Crystal & Space group & Case & Functional & Remark & Result & measured \\
\hline
GaAuOS & P2$_{1}$/c & - & MACE-MPA-0+D3(BJ) (machine-learned potential) & without LO-TO splitting & ω$_{max}$(Γ) 696 cm⁻¹ & - \\
Zn$_{5}$BeSe$_{2}$Te$_{4}$ & P3m1 & - & MVS & - & calculated minimum direct band gap 2.144 eV & - \\
Sc$_{2}$C$_{2}$N$_{4}$O & C2/c & - & r2SCAN0 & - & calculated minimum direct band gap 5.327 eV & - \\
Nb2Fe3Co & P63/mmc & - & PBEsol+SOC & - & net magnetization 0.37 μ_B/atom & - \\
Zn$_{3}$Mg$_{3}$Se$_{2}$Te$_{4}$ & P3m1 & - & MACE-MPA-0 (machine-learned potential) & - & volume per atom 29.8 Å³ per atom & - \\
Hf2V2SiGe & Cmcm & - & BLYP & - & electronic density of states near the Fermi level (within about 0.4 eV) 0.618 states/eV per atom & - \\
In3Ga4NAs6 & Cm & - & SevenNet-l3i5+D3(BJ) (machine-learned potential) & - & volume per atom 23.0 Å³ per atom & - \\
SrPbHf2O6 & Imm2 & - & MACE-MPA-0 (machine-learned potential) & - & formation energy -3.15 eV/atom & - \\
CrTlF$_{6}$ & R-3 & +1.5% (0001) biaxial strain, out-of-plane dimension fixed & DFT (LDA) & - & largest local magnetic moment (spin contribution) 2.342 Bohr magnetons; magnetocrystalline anisotropy energy (positive for an easy axis) -0.006 meV atom⁻¹; magneto-crystalline anisotropy energy (MAE) per volume (positive values favour an easy axis) -0.070 MJ/m³; M$_{orb}$ for the most magnetic atomic species -0.046 Bohr magnetons; elastic strain energy 1.294 meV atom⁻¹; avg. in-plane stress (+ = tension) 1.024 GPa & - \\
Bi$_{2}$PbO$_{4}$ & C2/m & - & DFT-PBEsol & doubtful & average high-frequency dielectric constant 7.287; direction-averaged n(0) 2.699 & - \\
ScYO$_{3}$ & Pnma & uniaxially strained by +0.5% along [100] & DFT-r2SCAN & - & lattice parameter a 5.752 Å; lattice constant b 7.910 Å; lattice constant c 5.422 Å; crystallographic density D$_{x}$ 4.896 g/cc; ⟨d$_{NN}$⟩ 2.122 Å; minimum first-shell coordination distance d$_{min}$ of Sc 2.087 Å & unstrained ScYO3 (perovskite, Pnma): density 4.931 g/cm³ (from unit-cell volume) \\
CaSrO$_{2}$ & P-3m1 & P-3m1 ordered phase, 25% dissimilar pairs & HSE06+BSE & - & E$_{b}$ (lowest direct exciton) 0.583 eV; index of refraction n at a wavelength of 589 nm accounting for electron-hole attraction 2.021 & - \\
HfGa$_{2}$MgO$_{6}$ & R3 & - & MACE-MPA-0+D3(BJ) (machine-learned potential) & - & volume per atom 10.6 Å³ per atom & - \\
Si$_{2}$H$_{4}$O$_{2}$SSe & Pc & at 3 gigapascals & HSE06+D3 & - & volume per atom 12.5 Å³ per atom & - \\
SrBiFeNbO6 & R3 & -2.25% biaxial strain in the (0001) plane, other dimensions held & mBEEF & - & largest local magnetic moment (spin contribution) 3.637 Bohr magnetons; elastic strain energy 12.88 meV atom⁻¹; avg. in-plane stress (+ = tension) -6.476 GPa & - \\
HgI & I4/mmm & -3% biaxial strain parallel to (001) & DD-r2SCANH & - & calculated minimum direct band gap 2.724 eV & - \\
Zn2GaAl3O8 & Cm & - & DFT-r2SCAN & - & average Ga-site bond length (6 nearest neighbors) 2.045 Å & - \\
Pt$_{2}$CaGeSi & P4/nmm & - & DFT-PBEsol & - & lowest q = 0 optical phonon frequency ν$_{opt}$ (minus sign if imaginary) 53.24 cm⁻¹ & - \\
CdSr$_{2}$O$_{2}$I$_{2}$ & C2/m & - & DFT-PBEsol & - & crystallographic density D$_{x}$ 5.391 g/cc; ⟨d$_{NN}$⟩ 2.503 Å; lattice parameter a 12.32 Å; lattice constant b 4.134 Å; lattice constant c 8.275 Å; β angle of the conventional unit cell 123.0 deg & - \\
PtNi$_{5}$Co$_{4}$ & Amm2 & +1.8% [100]/[001] shear strain & DFT-PBEsol & - & electronic density of states near the Fermi level (within about 0.2 eV) 1.083 states/eV per atom; electron spin polarization in an energy window around E$_{F}$ -67.91 %; largest local magnetic moment (spin contribution) 1.754 Bohr magnetons; elastic strain energy 1.742 meV atom⁻¹; τ 2.816 GPa & - \\
Hg$_{2}$Pb$_{2}$S$_{3}$Te & Pmmm & - & TM & - & electronic density of states near the Fermi level (within about 0.2 eV) 0.251 states/eV per atom & - \\
ZrHf$_{2}$Se$_{3}$Te$_{3}$ & P3m1 & - & DFT-r2SCAN & - & electronic density of states near the Fermi level (within about 0.2 eV) 0.161 states/eV per atom & - \\
La2Ir3RhGe4 & P-4m2 & - & r2SCAN+rVV10 & - & reflectance at 589 nm 50.57 %; refractive index at a wavelength of 589 nm 2.580; extinction coefficient κ (λ = 589 nm) 2.839; refractive index at a wavelength of 193 nm 2.150; extinction coefficient κ (λ = 193 nm) 1.936 & - \\
Ba3Fe3Si2TaO14 & P321 & spins up-up-down & DFT-HSE06 & - & net magnetization 0.22 μ_B/atom & - \\